First-principles data

| crystal | space group | system | method | theoretical Eg [eV] |
|---|---|---|---|---|
| Br3 Cl1 K1 Na2 Tl1 | Pm | - | HSE06 | 4.44 |
| B1 Pd1 Pt2 | Imma | - | HSE06 | 0.00 |
| LiSeO3F | C2/m | - | PBEsol | 3.78 |
| AlYSn2 | I4/mmm | on the lattice of MgYSn2 | MS-PBEl | 0.00 |
| Ag1 Ba2 Cu1 Ge6 | Amm2 | - | HSE06 | 0.00 |
| B1 Ga2 P3 | P3m1 | (0001) in-plane biaxial strain of -1.5% | PBEsol+D3(BJ) | 0.73 |
| Ga1 I4 In2 Na1 | P2/m | +1.5% [001] uniaxial strain | TPSSh | 1.88 |
| Mg2 S5 Zn3 | R3m | shear strain of +1.12% between the [1-100] and [11-20] directions | HSE06 | 3.48 |